Cd11RuTe12 [C2] was studied in HSE12s, where its calculated largest spacing between adjacent energy levels near the Fermi level equals 0.438 eV, its calculated HOMO-LUMO gap equals 0.438 eV and its maximum site-projected spin moment equals 1.595 μ_B.
Within vdW-DF3-opt1, the WZnO4 (001) surface [No. 14] (10.3 Å film) is found to have a CBM depth below vacuum of 5.14 eV.
Within rVV10, CdVI4 [No. 12] is found to have a magnetic moment per atom of 0.50 Bohr magnetons per atom.
Within DFT-PBEsol, the Sn2Au3Mg8 (010) surface [No. 65] (20.5 Å film) is found to have a calculated bandgap of 0.00 eV.
Within hybrid DFT (HSE06), Ga substituting for Sn in La4SnSb2 [I-42d] (1 in 4) is found to have a near-Fermi-level density of states (DOS, window half-width ≈ 0.4 eV) of 0.747 states/eV per atom.
Experimentally, undoped In2O3 (corundum (α), R-3c) has an optical gap of 3.7 eV. Within hybrid DFT (HSE06), a Be dopant on an In site in rh-In2O3 (1 in 12) is found to have a calculated largest spacing between adjacent energy levels near the Fermi level of 1.903 eV, a calculated HOMO-LUMO gap of 0.000 eV, a total spin magnetic moment of the cell of 1 μ_B and a maximum site-projected spin moment of 0.292 μ_B.
Within DFT-PBEsol, an In dopant on a Zn site (5-fold site) in Ga4Zn3PdSr2 [No. 21] (1 in 9) is found to have a near-Fermi-level density of states (DOS, window half-width ≈ 0.4 eV) of 0.427 states/eV per atom.
InAu5Sb2 [P21/m] was studied in HSE12s, where its near-Fermi-level density of states (DOS, window half-width ≈ 0.4 eV) equals 0.298 states/eV per atom.
Within r²SCAN+rVV10, a neutral native Co interstitial in Co2NbTe3 [No. 11] (24-atom cell) is found to have a near-Fermi-level density of states (DOS, window half-width ≈ 0.4 eV) of 0.410 states/eV per atom, a spin polarisation of the electronic states near the Fermi level of -46.80 %, a total spin magnetic moment of the cell of 11.75 μ_B and a maximum site-projected spin moment of 1.926 μ_B.
Pd substituting for Ir in Sr2Ca6Ir [Fm-3m] (1 in 4) was studied in r²SCAN+SOC (remark: doubtful: it includes the strain energy of another functional's geometry), where its substitution energy E_sub equals -0.34 eV.
Pt2Ge [No. 157] was studied in OFR2 (remark: doubtful), where its near-Fermi-level density of states (DOS, window half-width ≈ 0.4 eV) equals 0.220 states/eV per atom.
Cu substituting for Nb in AlB2-type NbB2 [P6/mmm] (1 in 8) was studied in SevenNet-l3i5 (machine-learned potential) (remark: doubtful), where its substitution energy E_sub equals 3.69 eV.